HSE06 hybrid DFT predicts that a neutral ytterbium monovacancy (VYb) in YbRh2 intermetallic (space group Fd-3m, cubic) (24-atom cell) (remark: doubtful) has a total magnetic moment per cell of 3.988 μB.
TM gives a neutral potassium monovacancy (VK) in potassium silver fluoride (KAgF4) (space group I4/mcm, tetragonal) (24-atom cell) a total magnetic moment per cell of 1 μB and a largest local spin magnetic moment μ_spin of 0.101 μB.